Relaxed structures from a DFT study of the etch step (*Ge)2(*SiH)Ge• + SF4(g) → (*Ge)2(*SiH)GeF + SF3(g) (the dangling bond taking F from SF4) on Si0.5Ge0.5(100)-(2×1), with one H on each dimer atom

They can include metastable forms, forms that only their symmetry keeps from distorting, and reference structures, such as a clean host or a free molecule. Many lattices were held, and may come from another functional. Learned potentials proposed many of the starting structures, and made any amorphous part.

A slab (4 F, 28 Ge, 23 H, 1 S and 28 Si atoms, net moment 1 μB), relaxed in r2SCAN+rVV10 with the first 32 atoms held:
84
Lattice="11.0667 0 0 0 11.0667 0 0 0 27.5" pbc="T T F"
H 3.598 0.842 6.015
H 9.121 0.841 6.005
H 4.704 1.916 6.021
H 10.257 1.954 6.036
H 0.807 3.582 6.037
H 6.372 3.599 6.017
H 1.93 4.685 6.029
H 7.483 4.721 6.046
H 9.133 6.326 6.044
H 3.584 6.371 6
H 4.724 7.489 6.036
H 10.237 7.505 6.044
H 0.831 9.102 6.049
H 6.342 9.119 6.042
H 1.928 10.234 6.017
H 7.467 10.225 6.018
Ge 2.767 0 6.959
Ge 8.3 0 6.959
Si 0 2.767 6.959
Ge 5.533 2.767 6.959
Ge 2.767 5.533 6.959
Si 8.3 5.533 6.959
Si 0 8.3 6.959
Si 5.533 8.3 6.959
Si 1.383 1.383 8.343
Ge 6.917 1.383 8.343
Si 4.15 4.15 8.343
Ge 9.683 4.15 8.343
Si 1.383 6.917 8.343
Si 6.917 6.917 8.343
Ge 4.15 9.683 8.343
Ge 9.683 9.683 8.343
Si 2.724 2.808 9.671
Si 0.054 5.511 9.705
Ge 5.532 5.536 9.727
Ge 2.753 8.281 9.748
Si 8.255 8.3 9.686
Si 5.55 11.047 9.719
Ge 0 0.045 9.764
Ge 8.334 2.741 9.793
Ge 4.109 1.38 10.99
Ge 9.667 6.903 10.989
Si 1.371 4.125 11.133
Si 6.934 4.166 11.068
Si 1.397 9.705 11.069
Si 9.719 1.399 11.236
Ge 4.16 6.92 11.234
Ge 6.904 9.66 11.171
Ge 5.521 2.787 12.372
Si 8.27 5.552 12.366
Ge 11.05 8.328 12.375
Si 2.764 11.058 12.376
Si 0.054 2.753 12.579
Ge 2.72 5.492 12.624
Ge 8.349 11.044 12.635
Si 5.533 8.312 12.657
Si 1.457 1.285 13.848
Ge 9.673 4.251 13.836
Ge 6.807 1.397 13.918
Si 6.987 6.85 13.86
Ge 1.28 6.985 13.941
Si 9.782 9.607 13.934
Si 4.077 9.778 13.855
Ge 4.206 4.075 13.971
Ge 7.752 3.342 15.029
Si 4.984 0.451 15.143
Si 6.04 5.1 15.123
Ge 8.799 7.782 15.148
Ge 2.257 8.876 15.143
Si 0.502 10.596 15.099
Ge 3.251 2.177 15.185
Si 10.526 6.049 15.165
H 5.368 0.033 16.52
H 5.761 5.456 16.541
H 0.159 10.998 16.492
H 2.821 2.526 16.623
H 10.87 5.632 16.551
H 8.365 8.159 16.581
H 2.664 8.528 16.592
F 10.168 2.679 16.917
S 8.534 2.535 17.342
F 8.585 4.054 17.82
F 6.932 2.479 17.852
F 8.992 2.026 18.809

A slab (4 F, 28 Ge, 23 H, 1 S and 28 Si atoms, net moment 1 μB), relaxed in r2SCAN+rVV10 with the first 32 atoms held:
84
Lattice="11.0667 0 0 0 11.0667 0 0 0 27.5" pbc="T T F"
H 3.598 0.842 6.015
H 9.121 0.841 6.005
H 4.704 1.916 6.021
H 10.257 1.954 6.036
H 0.807 3.582 6.037
H 6.372 3.599 6.017
H 1.93 4.685 6.029
H 7.483 4.721 6.046
H 9.133 6.326 6.044
H 3.584 6.371 6
H 4.724 7.489 6.036
H 10.237 7.505 6.044
H 0.831 9.102 6.049
H 6.342 9.119 6.042
H 1.928 10.234 6.017
H 7.467 10.225 6.018
Ge 2.767 0 6.959
Ge 8.3 0 6.959
Si 0 2.767 6.959
Ge 5.533 2.767 6.959
Ge 2.767 5.533 6.959
Si 8.3 5.533 6.959
Si 0 8.3 6.959
Si 5.533 8.3 6.959
Si 1.383 1.383 8.343
Ge 6.917 1.383 8.343
Si 4.15 4.15 8.343
Ge 9.683 4.15 8.343
Si 1.383 6.917 8.343
Si 6.917 6.917 8.343
Ge 4.15 9.683 8.343
Ge 9.683 9.683 8.343
Si 2.725 2.805 9.67
Si 0.052 5.509 9.704
Ge 5.531 5.535 9.725
Ge 2.749 8.281 9.748
Si 8.262 8.3 9.685
Si 5.559 11.046 9.717
Ge 11.061 0.045 9.767
Ge 8.333 2.737 9.796
Ge 4.123 1.38 10.988
Ge 9.668 6.906 10.995
Si 1.353 4.106 11.127
Si 6.937 4.167 11.069
Si 1.389 9.704 11.073
Si 9.708 1.39 11.249
Ge 4.164 6.926 11.229
Ge 6.928 9.674 11.173
Ge 5.527 2.789 12.375
Si 8.276 5.55 12.366
Ge 11.036 8.336 12.392
Si 2.773 11.055 12.36
Si 0.032 2.74 12.594
Ge 2.708 5.483 12.584
Si 5.557 8.326 12.635
Ge 8.35 11.05 12.686
Si 1.455 1.264 13.827
Ge 9.641 4.231 13.85
Si 6.993 6.867 13.84
Si 4.099 9.776 13.823
Ge 4.188 4.09 13.941
Ge 1.285 6.961 13.917
Ge 6.795 1.423 14.005
Si 9.796 9.611 14.043
Si 4.925 0.463 15.149
Ge 7.694 3.434 15.115
Si 5.979 5.17 15.101
Ge 2.328 8.815 15.105
Si 0.614 10.543 15.115
Ge 3.218 2.2 15.152
Si 10.541 6.017 15.153
Ge 8.81 7.73 15.175
F 9.818 1.536 15.499
S 8.633 0.347 16.164
H 5.224 0.056 16.545
H 5.657 5.564 16.501
H 10.901 5.6 16.536
H 2.765 8.454 16.542
H 0.411 10.888 16.544
H 2.777 2.557 16.585
H 8.38 8.022 16.621
F 8.023 3.198 16.832
F 7.557 10.346 16.918
F 9.266 0.652 17.583

A slab (4 F, 28 Ge, 23 H, 1 S and 28 Si atoms, net moment 1 μB), relaxed in r2SCAN+rVV10 with the first 32 atoms held:
84
Lattice="11.0667 0 0 0 11.0667 0 0 0 27.5" pbc="T T F"
H 3.598 0.842 6.015
H 9.121 0.841 6.005
H 4.704 1.916 6.021
H 10.257 1.954 6.036
H 0.807 3.582 6.037
H 6.372 3.599 6.017
H 1.93 4.685 6.029
H 7.483 4.721 6.046
H 9.133 6.326 6.044
H 3.584 6.371 6
H 4.724 7.489 6.036
H 10.237 7.505 6.044
H 0.831 9.102 6.049
H 6.342 9.119 6.042
H 1.928 10.234 6.017
H 7.467 10.225 6.018
Ge 2.767 0 6.959
Ge 8.3 0 6.959
Si 0 2.767 6.959
Ge 5.533 2.767 6.959
Ge 2.767 5.533 6.959
Si 8.3 5.533 6.959
Si 0 8.3 6.959
Si 5.533 8.3 6.959
Si 1.383 1.383 8.343
Ge 6.917 1.383 8.343
Si 4.15 4.15 8.343
Ge 9.683 4.15 8.343
Si 1.383 6.917 8.343
Si 6.917 6.917 8.343
Ge 4.15 9.683 8.343
Ge 9.683 9.683 8.343
Si 2.723 2.808 9.67
Si 0.053 5.511 9.707
Ge 5.532 5.536 9.726
Ge 2.754 8.28 9.749
Si 8.255 8.3 9.685
Si 5.551 11.046 9.72
Ge 0 0.044 9.764
Ge 8.334 2.74 9.793
Ge 4.108 1.38 10.987
Ge 9.668 6.906 10.99
Si 1.372 4.124 11.133
Si 6.934 4.167 11.067
Si 1.395 9.703 11.069
Si 9.718 1.396 11.236
Ge 4.161 6.919 11.234
Ge 6.906 9.657 11.173
Ge 5.523 2.786 12.368
Si 8.267 5.555 12.364
Ge 11.045 8.332 12.38
Si 2.764 11.055 12.372
Si 0.053 2.752 12.577
Ge 2.722 5.491 12.626
Ge 8.353 11.04 12.639
Si 5.537 8.306 12.658
Si 1.455 1.278 13.843
Ge 9.672 4.257 13.828
Si 4.078 9.772 13.849
Ge 6.809 1.395 13.91
Si 6.991 6.847 13.867
Ge 1.28 6.985 13.938
Si 9.782 9.608 13.95
Ge 4.212 4.075 13.97
Ge 7.762 3.328 15.031
Si 4.987 0.446 15.131
Si 6.054 5.088 15.127
Ge 2.262 8.872 15.139
Si 0.508 10.592 15.106
Ge 3.253 2.171 15.172
Si 10.528 6.049 15.165
Ge 8.799 7.781 15.162
H 5.368 0.033 16.51
H 5.766 5.444 16.545
H 10.887 5.621 16.544
H 0.188 10.992 16.502
H 2.824 2.516 16.614
H 8.364 8.149 16.594
H 2.674 8.523 16.586
F 10.1 2.531 16.732
F 8.526 0.895 16.852
S 8.624 2.513 17.349
F 8.879 4.101 17.833
F 9.209 2.009 18.775

A slab (4 F, 28 Ge, 23 H, 1 S and 28 Si atoms, net moment 1 μB), relaxed in r2SCAN+rVV10 with the first 32 atoms held:
84
Lattice="11.0667 0 0 0 11.0667 0 0 0 27.5" pbc="T T F"
H 3.598 0.842 6.015
H 9.121 0.841 6.005
H 4.704 1.916 6.021
H 10.257 1.954 6.036
H 0.807 3.582 6.037
H 6.372 3.599 6.017
H 1.93 4.685 6.029
H 7.483 4.721 6.046
H 9.133 6.326 6.044
H 3.584 6.371 6
H 4.724 7.489 6.036
H 10.237 7.505 6.044
H 0.831 9.102 6.049
H 6.342 9.119 6.042
H 1.928 10.234 6.017
H 7.467 10.225 6.018
Ge 2.767 0 6.959
Ge 8.3 0 6.959
Si 0 2.767 6.959
Ge 5.533 2.767 6.959
Ge 2.767 5.533 6.959
Si 8.3 5.533 6.959
Si 0 8.3 6.959
Si 5.533 8.3 6.959
Si 1.383 1.383 8.343
Ge 6.917 1.383 8.343
Si 4.15 4.15 8.343
Ge 9.683 4.15 8.343
Si 1.383 6.917 8.343
Si 6.917 6.917 8.343
Ge 4.15 9.683 8.343
Ge 9.683 9.683 8.343
Si 2.721 2.809 9.669
Si 0.052 5.512 9.706
Ge 5.531 5.536 9.725
Ge 2.752 8.281 9.749
Si 8.256 8.298 9.686
Si 5.55 11.047 9.719
Ge 0 0.045 9.764
Ge 8.334 2.741 9.793
Ge 4.104 1.379 10.985
Ge 9.666 6.903 10.994
Si 1.368 4.124 11.133
Si 6.933 4.167 11.067
Si 1.392 9.701 11.07
Si 9.717 1.396 11.237
Ge 4.159 6.919 11.233
Ge 6.906 9.659 11.17
Ge 5.518 2.787 12.364
Si 8.267 5.552 12.369
Ge 11.042 8.331 12.384
Si 2.762 11.053 12.371
Si 0.049 2.753 12.579
Ge 2.717 5.49 12.624
Ge 8.351 11.04 12.639
Si 5.534 8.31 12.654
Si 1.456 1.279 13.841
Ge 9.661 4.247 13.842
Si 4.076 9.773 13.849
Ge 6.8 1.39 13.902
Si 6.987 6.852 13.863
Ge 1.277 6.983 13.941
Ge 4.207 4.075 13.966
Si 9.778 9.61 13.953
Ge 7.733 3.332 15.021
Si 4.986 0.443 15.135
Si 6.039 5.104 15.124
Ge 2.261 8.873 15.139
Si 0.508 10.593 15.105
Ge 3.254 2.17 15.172
Si 10.519 6.051 15.166
Ge 8.79 7.784 15.164
H 5.368 0.027 16.513
H 5.752 5.455 16.543
H 0.194 10.999 16.502
F 8.606 0.838 16.648
H 2.825 2.517 16.614
H 10.866 5.629 16.552
H 8.355 8.147 16.597
H 2.672 8.526 16.587
S 8.576 2.423 17.278
F 7.056 2.159 17.682
F 8.45 3.936 17.985
F 9.085 1.826 18.696

A slab (4 F, 28 Ge, 23 H, 1 S and 28 Si atoms, net moment 1 μB), relaxed in r2SCAN+rVV10 with the first 32 atoms held:
84
Lattice="11.0667 0 0 0 11.0667 0 0 0 27.5" pbc="T T F"
H 3.598 0.842 6.015
H 9.121 0.841 6.005
H 4.704 1.916 6.021
H 10.257 1.954 6.036
H 0.807 3.582 6.037
H 6.372 3.599 6.017
H 1.93 4.685 6.029
H 7.483 4.721 6.046
H 9.133 6.326 6.044
H 3.584 6.371 6
H 4.724 7.489 6.036
H 10.237 7.505 6.044
H 0.831 9.102 6.049
H 6.342 9.119 6.042
H 1.928 10.234 6.017
H 7.467 10.225 6.018
Ge 2.767 0 6.959
Ge 8.3 0 6.959
Si 0 2.767 6.959
Ge 5.533 2.767 6.959
Ge 2.767 5.533 6.959
Si 8.3 5.533 6.959
Si 0 8.3 6.959
Si 5.533 8.3 6.959
Si 1.383 1.383 8.343
Ge 6.917 1.383 8.343
Si 4.15 4.15 8.343
Ge 9.683 4.15 8.343
Si 1.383 6.917 8.343
Si 6.917 6.917 8.343
Ge 4.15 9.683 8.343
Ge 9.683 9.683 8.343
Si 2.722 2.81 9.67
Si 0.051 5.513 9.706
Ge 5.531 5.536 9.727
Ge 2.752 8.281 9.748
Si 8.256 8.299 9.686
Si 5.549 11.048 9.718
Ge -0.001 0.045 9.765
Ge 8.333 2.742 9.794
Ge 4.106 1.381 10.986
Ge 9.665 6.902 10.994
Si 1.367 4.126 11.132
Si 6.933 4.167 11.07
Si 1.393 9.702 11.069
Si 9.716 1.397 11.237
Ge 4.159 6.92 11.234
Ge 6.904 9.66 11.169
Ge 5.52 2.785 12.37
Si 8.267 5.552 12.371
Ge 11.043 8.331 12.381
Si 2.763 11.055 12.37
Si 0.049 2.756 12.579
Ge 2.716 5.492 12.624
Ge 8.348 11.041 12.636
Si 5.532 8.313 12.655
Si 1.457 1.283 13.838
Ge 9.662 4.247 13.847
Ge 6.804 1.391 13.912
Si 6.985 6.855 13.862
Ge 1.277 6.986 13.943
Si 9.776 9.609 13.945
Si 4.074 9.777 13.854
Ge 4.206 4.077 13.965
Ge 7.734 3.337 15.031
Si 4.987 0.447 15.141
Si 6.037 5.107 15.119
Ge 2.256 8.878 15.143
Si 0.5 10.6 15.099
Ge 3.253 2.174 15.174
Si 10.519 6.054 15.168
Ge 8.789 7.787 15.162
H 5.369 0.034 16.519
H 5.75 5.455 16.538
H 0.168 11.014 16.491
H 2.816 2.521 16.613
H 10.866 5.633 16.553
H 8.355 8.159 16.593
H 2.664 8.532 16.592
F 8.421 0.962 16.936
S 8.417 2.593 17.402
F 6.86 2.434 17.719
F 8.314 4.179 17.944
F 8.796 2.13 18.906

A slab (4 F, 28 Ge, 23 H, 1 S and 28 Si atoms, net moment 1 μB), relaxed in r2SCAN+rVV10 with the first 32 atoms held:
84
Lattice="11.0667 0 0 0 11.0667 0 0 0 27.5" pbc="T T F"
H 3.598 0.842 6.015
H 9.121 0.841 6.005
H 4.704 1.916 6.021
H 10.257 1.954 6.036
H 0.807 3.582 6.037
H 6.372 3.599 6.017
H 1.93 4.685 6.029
H 7.483 4.721 6.046
H 9.133 6.326 6.044
H 3.584 6.371 6
H 4.724 7.489 6.036
H 10.237 7.505 6.044
H 0.831 9.102 6.049
H 6.342 9.119 6.042
H 1.928 10.234 6.017
H 7.467 10.225 6.018
Ge 2.767 0 6.959
Ge 8.3 0 6.959
Si 0 2.767 6.959
Ge 5.533 2.767 6.959
Ge 2.767 5.533 6.959
Si 8.3 5.533 6.959
Si 0 8.3 6.959
Si 5.533 8.3 6.959
Si 1.383 1.383 8.343
Ge 6.917 1.383 8.343
Si 4.15 4.15 8.343
Ge 9.683 4.15 8.343
Si 1.383 6.917 8.343
Si 6.917 6.917 8.343
Ge 4.15 9.683 8.343
Ge 9.683 9.683 8.343
Si 2.725 2.808 9.672
Si 0.054 5.511 9.705
Ge 5.531 5.537 9.725
Ge 2.753 8.282 9.748
Si 8.255 8.3 9.687
Si 5.55 11.047 9.719
Ge -0.001 0.045 9.764
Ge 8.333 2.741 9.792
Ge 4.109 1.379 10.992
Ge 9.669 6.905 10.989
Si 1.371 4.125 11.133
Si 6.934 4.168 11.066
Si 1.397 9.706 11.068
Si 9.719 1.399 11.236
Ge 4.161 6.922 11.232
Ge 6.904 9.66 11.173
Ge 5.523 2.788 12.372
Si 8.269 5.555 12.362
Ge 11.051 8.33 12.375
Si 2.762 11.058 12.377
Si 0.052 2.755 12.58
Ge 2.722 5.493 12.622
Ge 8.35 11.045 12.636
Si 5.534 8.311 12.657
Si 1.455 1.285 13.849
Ge 9.668 4.254 13.83
Ge 6.81 1.4 13.919
Si 6.988 6.851 13.86
Ge 1.283 6.986 13.939
Si 9.785 9.607 13.937
Si 4.077 9.776 13.855
Ge 4.205 4.075 13.97
Ge 7.749 3.348 15.03
Si 4.983 0.452 15.139
Si 6.036 5.104 15.124
Ge 8.802 7.779 15.149
Ge 2.261 8.873 15.144
Si 0.507 10.593 15.101
Ge 3.249 2.178 15.184
Si 10.53 6.047 15.16
H 5.364 0.037 16.518
H 5.755 5.463 16.542
H 10.883 5.632 16.544
H 0.17 10.991 16.495
H 2.825 2.526 16.625
H 8.369 8.15 16.583
H 2.667 8.526 16.593
F 10.266 2.646 16.743
S 8.666 2.572 17.315
F 8.812 4.104 17.734
F 7.121 2.592 17.967
F 9.24 2.091 18.75
